Simulation summary

In2AlF9 in P321; DFT (r2SCAN); maximum longitudinal piezoelectric strain coefficient d: 3.6 pC/N; maximum longitudinal piezoelectric modulus e_max: 0.28 C/m²; peak longitudinal piezo voltage constant g: 69.0 mV m/N; hydrostatic piezoelectric strain constant: 0.0 pC/N; maximum shear piezoelectric coefficient: 7.3 pC/N